[RPA@PBEsol] Ni5AuInCo (Immm) (remark: doubtful: it includes the strain energy of another functional's geometry): mixing enthalpy with respect to I4/mmm Ni5AuIn2 and I4/mmm Ni5AuCo2 = 72.39 meV/atom